Simulation summary

According to hybrid DFT (HSE06), the complex formed by substitutional Sc on the Ga site and substitutional B on the Ga site in hexagonal gallium(III) nitride (charge +1, spin 1/2, about Cs symmetry, nucleus: Ga with 4 N at 1.92 to 1.96 Å, 1.96 Å from the atom with the most spin) (remark: the isotropic part lacks core polarization) has a principal ⁶⁹Ga hyperfine value (smallest in size) of -85.8 MHz, a principal ⁶⁹Ga hyperfine value (middle in size) of -92.8 MHz and a principal ⁶⁹Ga hyperfine value (largest in size) of -96.6 MHz.
At the rev-vdW-DF2 with HSE06 band edges level, Ca on Al's site in Al8SbAs7 (F-43m) (an ordered alloy, on the 16e site with 4 As neighbours at a mean 2.48 Å, with the pure elements as reservoirs) (remark: not checked against measurements) shows a formation energy with Fermi level in mid gap of 0.35 eV and a most stable charge with Fermi level in mid gap of -1 e.
According to DFT (r2SCAN), an O vacancy defect near the polar-face SiO2/4H-SiC interface, model no. 3 (depth 5.3 Å from interface 1 into amorphous SiO2, 4H-SiC Si face (0001), site bonded to 2 Si) (remark: one site in one model; one charge is only metastable; the same calculation in HSE06 missed its lab check) has a transition level above valence band of 4H-SiC (+1/0) of -0.47 eV.
According to HISS, the complex formed by Si on the N site and substitutional Mg on the Si site in beta-trisilicon tetranitride (No. 176) (3-coordinate N site, mean N–Si bond length 1.74 Å, spin-only moments 1 μB (charge +2) and 0 μB (charge +1), charge +1 in a higher-lying local minimum) (remark: it has rearranged away from the named sites; a lower electronic state was found; other motions may carry the capture; such barriers missed their lab check, and real ones can be far lower) has a Marcus capture barrier (electron capture at charge +2) of 0.96 eV.